- Sc2ZnAl (No. 123): GGA-PBEsol volume 18 Å³/atom
- Nb4MoN5 (No. 38): SCAN+rVV10 density of states within about 0.2 eV of the Fermi level 0.262 states/eV per atom
- NiCo (No. 221): HISS density of states within about 0.2 eV of the Fermi level 0.600 states/eV per atom, spin polarisation near the Fermi level -61.59 %, largest spin moment on one atom 2.137 μB; vs measured: NiCo (Fm-3m): ordered moment = 1.8 μB (for Co, neutron diffraction)
- TaMo2N (No. 65): r2SCAN meta-GGA density of states within about 0.2 eV of the Fermi level 0.571 states/eV per atom, mean Fermi velocity 4.389 10⁵ m/s